Computed values

Sc<sub>2</sub>Ir<sub>11</sub>AuIn<sub>2</sub> (space group I4/mmm, No. 139) by GGA-PBEsol => theoretical electronic band gap 0.0 eV
Pt5S5O3 (space group Cm) by MS1 => theoretical direct gap E<sub>g</sub>,dir 0.332 eV
PdGeSe4 (space group P2/m) by DFT-LDA => DOS within ~0.2 eV of E<sub>F</sub> 0.236 states/eV per atom
Mg<sub>2</sub>Sc<sub>2</sub>Nb (space group I4/mmm, No. 139) by DFT-LDA => DOS within ~0.2 eV of E<sub>F</sub> 0.995 states/eV per atom